{"compound": "Sr2Ag5Zn5", "space_group": "Pmmm, #47", "system": "(010) surface plane", "method": "r2SCAN", "E_surf [J/m^2]": 0.87}
{"compound": "Hf2Sb", "space_group": "I4/mmm, #139", "system": "(001) surface plane", "method": "PBEsol", "E_surf [J/m^2]": 1.36}
{"compound": "LuAlO3", "space_group": "P63/mmc", "system": "(21-30) surface", "method": "r2SCAN", "E_surf [J/m^2]": 1.26}
{"compound": "Ti2VW", "space_group": "Fm-3m, #225", "system": "(210) surface plane", "method": "r²SCAN+rVV10", "E_surf [J/m^2]": 2.66}
{"compound": "B5AsP4", "space_group": "I-4, #82", "system": "(431) surface plane", "method": "r²SCAN+rVV10", "remark": "may be polar", "E_surf [J/m^2]": 2.41}
{"compound": "BaNdFeO4", "space_group": "Pnma, #62", "system": "(110) surface plane", "method": "r²SCAN+U", "E_surf [J/m^2]": 1.11}
{"compound": "Ta10C9", "space_group": "C2/m, #12", "system": "(011) surface plane", "method": "r2SCAN", "E_surf [J/m^2]": 3.13}
{"compound": "aluminium vanadate", "space_group": "Cmcm, #63", "system": "(011) surface plane", "method": "r2SCAN", "E_surf [J/m^2]": 0.68}